Computed values

A calcium substitutional on indium in indium(III) phosphide (charge -1) was studied in r2SCAN, where its on-site force constant of Ca (in any direction) equals 7.1 eV/Å².

Within r2SCAN, an O atom (bonded to 3 In and 1 Zn; 3.07 Å from the defect) at an O vacancy holding two H (charge +2; as one H on metal and a hydroxyl; the missing O was bonded to 4 In; nearest metals In at 2.0 Å, In at 2.1 Å, In at 2.4 Å, In at 2.6 Å and In at 3.5 Å) in amorphous In-Zn mixed oxide with a molar In-to-Zn ratio of 1:1 (remark: not checked against measurements; a learned potential made the glass; without the cell's charged background, about 0.2 eV higher per unit of positive charge; with the core hole its sign may differ) is found to have an initial-state O 1s binding-energy shift (relative to its element's mean in the defect-free film) of 0.23 eV and an initial-state O 1s binding-energy shift (relative to the same atom without the defect) of 0.12 eV.

Within ωB97M-V//PBE0-D3(BJ), the gas-phase reaction VO(OtBu)3 → VO(OH)(OtBu)2 + Me2C=CH2 (remark: not checked against measurements) is found to have an activation enthalpy at 298 K (one step) of 217.7 kJ/mol, a Gibbs energy of activation at 298 K and 1 bar (one step) of 212 kJ/mol, a Gibbs energy of activation at 500 K and 1 bar (one step) of 208 kJ/mol and a Gibbs energy of activation at 700 K and 1 bar (one step) of 204 kJ/mol.

Within rev-vdW-DF2, Ga-substitutional Si in freestanding ML GaSe (remark: a carrier spreads over the cell; its spin or shape changed in this method; not checked against measurements) is found to have a formation energy when neutral (from diamond-structure Si and solid Ga) of 1.73 eV.

Within RPBE on rescaled r2SCAN geometries, interstitial P in CuAl2 in I4/mcm (most stable site, P taken from PH3 with release of H2) (remark: not checked against measurements) is found to have a solution energy (without zero-point energy) of 0.98 eV and a solution energy (with zero-point energy from r2SCAN) of 0.81 eV.

The reaction OH* + PhSH → SPh* + H2O (PhSH = benzenethiol) on methylated a-SiO₂ slab modeling SiOCH, bearing 2.8 Si-CH₃ groups and 1.4 OH groups per nm² (1.45 nm² cell, gas at 10 Pa) was studied in transition-state theory on optB88-vdW//r2SCAN+rVV10 (remark: r2SCAN+rVV10 missed its lab check on sticking probabilities; one patch of a glass that a learned potential made; the slab may have a lower form), where its log10 of the net rate per site in s⁻¹, ignoring competing reactions (150 °C) equals -12.3, its log10 of the net rate per site in s⁻¹, ignoring competing reactions (250 °C) equals -10.2, its log10 of the net rate per site in s⁻¹, ignoring competing reactions (350 °C) equals -8.7 and its log10 of the net rate per site in s⁻¹, ignoring competing reactions (450 °C) equals -7.6.

an isolated pair of neutral N and Se atoms (lowest electronic state found, spin-unrestricted) was studied in scalar-relativistic r2SCAN, where its expectation value of S² (0.9 Å apart) equals 0.75, its expectation value of S² (1 Å apart) equals 0.75, its expectation value of S² (1.1 Å apart) equals 0.75, its expectation value of S² (1.2 Å apart) equals 0.75, its expectation value of S² (1.3 Å apart) equals 0.76 and its expectation value of S² (1.4 Å apart) equals 0.76.

The band of the rock of CH3 bonded to Si (mixed with the antisymmetric Si-C stretch of CH3 bonded to Si; the 3rd highest in wavenumber of 3 such; 3 modes per cell) at the reacting site after the step O-H* + SiMe3(NMe2) → O-SiMe3* + HNMe2 on OH-covered monoclinic HfO₂(1̄11) (2.3 terminal OH nm⁻², 2.3 bridging OH nm⁻²) (1.3 nm² cell) was studied in r2SCAN+rVV10 (remark: such values missed their lab check in r2SCAN+rVV10; the product may have lower forms), where its harmonic wavenumber (intensity-weighted mean) equals 682 cm-1 and its harmonic wavenumber with D in place of H equals 558 cm-1.

Within transition-state theory on RPBE//r2SCAN+rVV10, the etch step *Mo + *Cl → MoCl(g) (the Mo is an adatom, and takes Cl from the terrace) on Mo(110) with 0.9 Cl per nm² on its terrace (1.12 nm² cell) (remark: not checked against measurements; a higher saddle may lie on the way; the products lie above the transition state) is found to have a log10 of the rate constant of crossing the barrier in s⁻¹ (25 °C) of 3.3, a log10 of the rate constant of crossing the barrier in s⁻¹ (250 °C) of 7.4 and a log10 of the rate constant of crossing the barrier in s⁻¹ (600 °C) of 9.6.

Within r2SCAN on HSE06 geometries, C on O's site next to a vacancy of O in monoclinic ZrO2 in P21/c (charge +1, spin 1/2, on the O site with 4 Zr at a mean 2.21 Å and the O site with 3 Zr at a mean 2.09 Å, about C1 symmetry, nucleus: O with 3 Zr at 2.03 to 2.19 Å, 3.05 Å from the atom with the most spin) (remark: this charge is never the stable one) is found to have a quadrupole coupling eQVzz/h of ¹⁷O of 0.58 MHz and a net spin on the atom (in its Voronoi cell) of 0.025 electrons.

An interstitial fluorine atom in indium gallium zinc oxide in P2/m, no. 10 (with its cations ordered, net spin 3 μB at charge +2 and 2 μB at charge +1, in a metastable form at charge +1) was studied in HISS (remark: the same atoms are lower as another defect; from an extrapolated curve; such barriers missed their lab check, and real ones can be far lower), where its classical capture barrier from the configuration-coordinate curves (electron capture at charge +2) equals 0.59 eV, its Marcus capture barrier (electron capture at charge +2) equals 0.78 eV and its Marcus capture barrier (hole capture at charge +1) equals 0.14 eV.

the gas-phase dissociative electron attachment e⁻ + BMe2Br → BMeBr + CH3⁻ was studied in B2GP-PLYP-D3(BJ)//ωB97X-D3(BJ) (remark: not checked against measurements), where its thermochemical threshold energy at 0 K equals 4.43 eV.

Within r2SCAN, an O atom (bonded to 2 In and 1 Zn at 1.89 to 2.05 Å) in amorphous In-Ga-Zn oxide (In:Ga:Zn = 2:2:1) (defect-free, quenched sample 2) (remark: such values missed their lab check; a learned potential made the glass) is found to have a quadrupole coupling C_Q of ¹⁷O of 4.83 MHz and a field-gradient asymmetry η of 0.30.

Within r2SCAN+rVV10, a C atom (in C4F5; bonded to C and 2 F; one of 2 alike) of reacted hexafluorobutadiene (split into C4F5 (on Ti) and F (on Ti)) on bare TiN(100) surface (coverage 0.86 per nm²) (remark: other products may be lower) is found to have a bond length C-C of 1.32 Å, a shortest bond length C-F of 1.33 Å, a longest bond length C-F of 1.36 Å and a height above the adsorbate-free surface's top heavy atom of 2.9 Å.

Within ωB97M-V//ωB97X-D3(BJ), cleavage of the CHCl–I bond in gas-phase CHClI (remark: not checked against measurements; a ground state's spin is unsure) is found to have a bond dissociation energy at 0 K of 2.24 eV.

A platinum substitutional next to a tin substitutional in elemental silicon (net spin 0 μB at charge 0 and 1 μB at charge -1) was studied in HISS (remark: the spin is unsure; from an extrapolated curve; such barriers missed their lab check, and real ones can be far lower), where its classical capture barrier from the configuration-coordinate curves (electron capture at charge 0) equals 0.05 eV.

Hydrogen trapped by the carbon vacancy in tungsten semicarbide in P3̄1m, no. 162 (the lowest of the inequivalent C sites, H next to 6 W) was studied in r2SCAN, where its Bader charge of H equals -0.49 e and its Bader volume of H equals 3.4 Å³.

Within scalar-relativistic r2SCAN, a free pair of neutral antimony and bismuth atoms (lowest electronic state found) is found to have a highest occupied orbital energy (0.9 Å apart) of -2.93 eV, a highest occupied orbital energy (1 Å apart) of -2.75 eV, a highest occupied orbital energy (1.1 Å apart) of -3.06 eV, a highest occupied orbital energy (1.2 Å apart) of -3.48 eV, a highest occupied orbital energy (1.3 Å apart) of -3.87 eV and a highest occupied orbital energy (1.4 Å apart) of -4.21 eV.

Within r2SCAN+rVV10, the removal of one surface atom as RuO4(g) on initially clean RuAl(110) after adsorption of 4.0 O atoms per nm² (1.00 nm² cell) (remark: not checked against measurements; an upper bound; r2SCAN+rVV10's magnetism here may be an artefact; this coverage is unstable against its neighbours, or a lower structure was missed) is found to have a removal energy (at the easiest site found, with any ligands taken from the surface) of 11.13 eV.

theta-dinickel silicide (r2SCAN structure) was studied in PBEsol + Boltzmann transport with a constant mean free path (remark: not checked against measurements; the lattice has imaginary phonons at 295 K in one or more functionals), where its transverse orbital magnetoresistance Δρ/ρ (averaged over three axes, with field times mean free path at 100 T nm) equals 0.70 %, its transverse orbital magnetoresistance Δρ/ρ (averaged over three axes, with field times mean free path at 1000 T nm) equals 19 %, its longitudinal orbital magnetoresistance Δρ/ρ (averaged over three axes, with field times mean free path at 100 T nm) equals 0.39 % and its longitudinal orbital magnetoresistance Δρ/ρ (averaged over three axes, with field times mean free path at 1000 T nm) equals 10 %.

Within ωB97M-V//ωB97X-D3(BJ), the dissociation of gas-phase PtO₃⁺ into PtO₂⁺ and O (remark: not checked against measurements; unsure, as CCSD(T) disagrees; the double hybrid and the other functionals disagree; spin-contaminated) is found to have a dissociation energy at 0 K of 2.71 eV.

the gas-phase dissociative ionization e⁻ + ZrCl3(OtBu) → ZrCl2(OtBu)⁺ + Cl + 2 e⁻ was studied in r2SCAN-D4//ωB97X-D3(BJ) (remark: not checked against measurements), where its thermochemical threshold energy at 0 K equals 11.90 eV.

Within r2SCAN on r2SCAN+rVV10 geometries, the reaction Si-C + H2 → Si-H + H-C of one molecule with one Si-C bond in a-SiOC (9 at.% C, H-free, Si₄₂C₁₀O₆₄ supercell) (at the bond with the lowest transition state found) (remark: barely checked against measurements; the glass is a bond-switching model; probably about 0.2 eV too low, to judge by coupled cluster on molecules) is found to have an activation barrier (from the molecule's lowest state beside the bond) of 1.58 eV.

Within PBEsol ΔSCF on r2SCAN+rVV10 geometries, an As atom (in AsH2; bonded to 2 H, and to 2 Ta of the surface) of reacted AsH3 (split into AsH2 (on Ta) and H (on Ta)) on distorted, bare (100) slab of cubic TaN (coverage 0.65 per nm²) (remark: its lab check passed, but had no case like this; the thin slab distorts; the surface is metastable, as it has a lower form; the slab is probably too thin, so it may be 0.4 eV off; its calibration, in a metal, may not carry over; other products may be lower) is found to have a core-level As 3d5/2 binding energy (from the Fermi level, calibrated to one measured line) of 41.81 eV.